r2SCAN meta-GGA gives Ba<sub>4</sub>Ir<sub>2</sub>O<sub>9</sub> (10-10) (P-3m1) (outermost layer a half layer of O, subsurface O) a γ<sub>surf</sub> of 0.99 J m-2.

r2SCAN meta-GGA predicts that the (001) surface of UPdGe (Pnma) (ending in PdGe over U) has a γ<sub>surf</sub> of 1.56 J m-2.

r2SCAN meta-GGA predicts that Sr<sub>6</sub>CaZr(BO<sub>3</sub>)<sub>6</sub> (3-2-12) (R-3) (outermost layer O, subsurface O) has a γ<sub>surf</sub> of 0.81 J m-2.

r2SCAN+rVV10 predicts that the (010) surface of In3Se2 (Fdd2) (ending in In over Se) has a γ<sub>surf</sub> of 0.38 J m-2.

r2SCAN meta-GGA predicts that the (110) surface of MgVN2 (P2/c) (ending in N over Mg) has a γ<sub>surf</sub> of 1.80 J m-2.

r2SCAN meta-GGA gives the (100) surface of BaNiSn3 (I4mm) (ending in BaNiSn3 over BaNiSn3) a γ<sub>surf</sub> of 0.62 J m-2.

r2SCAN+rVV10 gives GeAsSe (100) (C2/m) (outermost layer Se, subsurface As) a γ<sub>surf</sub> of 0.19 J m-2.

r2SCAN meta-GGA gives Zr<sub>2</sub>Ga (100) (I4/mcm) (outermost layer a half layer of Ga, subsurface Zr) a γ<sub>surf</sub> of 2.09 J m-2.

r2SCAN+rVV10 predicts that Ba<sub>2</sub>Sr<sub>2</sub>Bi<sub>2</sub>O (001) (I4/mmm) (outermost layer Ba, subsurface Bi) has a γ<sub>surf</sub> of 0.40 J m-2.

r2SCAN+rVV10 predicts that the (001) surface of Bi2InS4Cl (C2/m) (ending in half a plane of Cl over S) has a γ<sub>surf</sub> of 0.40 J m-2.

r2SCAN meta-GGA predicts that trigonal YOF (10-11) (outermost layer F, subsurface Y) has a γ<sub>surf</sub> of 1.10 J m-2.

r2SCAN meta-GGA predicts that the (102) surface of Sc2GeS4 (Pnma) (ending in Ge over 2 S) has a γ<sub>surf</sub> of 0.52 J m-2.

r2SCAN+rVV10 predicts that Cu<sub>2</sub>ZrTe<sub>3</sub> (100) (C2/m) (outermost layer Cu, subsurface Te) has a γ<sub>surf</sub> of 0.41 J m-2.

r2SCAN meta-GGA gives Na<sub>3</sub>MgHP<sub>2</sub>O<sub>8</sub> (101) (P-1) (outermost layer a half layer of NaH, subsurface NaO) a γ<sub>surf</sub> of 0.52 J m-2.

r2SCAN meta-GGA gives hcp Al (10-10) (P6<sub>3</sub>/mmc) (outermost layer Al, subsurface Al) a γ<sub>surf</sub> of 0.86 J m-2. Experimentally, Al (Fm-3m) has a mean surface energy of 1.1 J/m² (300 K, approximate).

r2SCAN meta-GGA gives SnGeF<sub>6</sub> (111) (Fm-3m) (outermost layer a half layer of Sn, subsurface 3 F) a γ<sub>surf</sub> of 0.08 J m-2.

r2SCAN+rVV10 gives Sc<sub>3</sub>AsTe<sub>3</sub> (10-10) (P6<sub>3</sub>/m) (outermost layer Te, subsurface Sc) a γ<sub>surf</sub> of 0.73 J m-2.

r2SCAN meta-GGA gives the (100) surface of Pt2Al (Pnma) (ending in Al over Pt) a γ<sub>surf</sub> of 1.93 J m-2.

r2SCAN meta-GGA predicts that YVOSe<sub>2</sub> (001) (C2/m) (outermost layer a half layer of V, subsurface Se) has a γ<sub>surf</sub> of 0.67 J m-2.

r2SCAN meta-GGA gives SrPd<sub>2</sub>P<sub>2</sub> (101) (I4/mmm) (outermost layer a half layer of Sr, subsurface Pd) a γ<sub>surf</sub> of 0.94 J m-2.

r2SCAN meta-GGA predicts that Th<sub>2</sub>FeB<sub>10</sub> (201) (Pbam) (outermost layer 2 B, subsurface B) has a γ<sub>surf</sub> of 1.98 J m-2.

r2SCAN meta-GGA gives Al<sub>4</sub>TiO<sub>8</sub> (71-1) (C2/m) (outermost layer Al<sub>4</sub>TiO<sub>8</sub>, subsurface Al<sub>4</sub>TiO<sub>8</sub>) a γ<sub>surf</sub> of 1.79 J m-2.

r2SCAN meta-GGA predicts that Pd<sub>13</sub>Ge<sub>2</sub> (023) (P-1) (outermost layer Pd<sub>13</sub>Ge<sub>2</sub>, subsurface Pd<sub>13</sub>Ge<sub>2</sub>) has a γ<sub>surf</sub> of 1.39 J m-2.

r2SCAN meta-GGA gives CdZnS<sub>2</sub> (112) (P-4m2) (outermost layer S, subsurface CdZn) a γ<sub>surf</sub> of 0.48 J m-2.

r2SCAN meta-GGA predicts that NbCoAs (001) (Pnma) (outermost layer Nb, subsurface As) has a γ<sub>surf</sub> of 2.07 J m-2.

r2SCAN meta-GGA predicts that EuSi<sub>6</sub> (110) (Cmcm) (outermost layer 2 Si, subsurface Eu) has a γ<sub>surf</sub> of 0.71 J m-2.

r2SCAN+U gives Ba<sub>2</sub>LaMoO<sub>6</sub> (31-1) (C2/m) (outermost layer O, subsurface O and O) a γ<sub>surf</sub> of 0.75 J m-2.

r2SCAN+U predicts that the (101) surface plane of BaMnO(BO<sub>3</sub>) (Pnma) (outermost layer O (out of BaO<sub>3</sub>), subsurface B, Ba, BaO<sub>2</sub> (out of BaO<sub>3</sub>) and O) has a γ<sub>surf</sub> of 0.76 J m-2.

r2SCAN+rVV10 gives Ba<sub>2</sub>SiTe<sub>2</sub>S<sub>2</sub> (001) (P2<sub>1</sub>/m) (outermost layer Ba, subsurface Te) a γ<sub>surf</sub> of 0.48 J m-2.

r2SCAN meta-GGA predicts that hcp Hf (10-11) (outermost layer Hf, subsurface Hf) has a γ<sub>surf</sub> of 1.96 J m-2.

r2SCAN meta-GGA predicts that Ca<sub>3</sub>Ga<sub>4</sub>Ge<sub>2</sub> (201) (C2/m) (outermost layer a half layer of Ca, subsurface Ga) has a γ<sub>surf</sub> of 1.02 J m-2.

r2SCAN meta-GGA predicts that the (010) surface of Y2Al3Si2 (C2/m) (ending in Y2Al3Si2 over Y2Al3Si2) has a γ<sub>surf</sub> of 1.32 J m-2.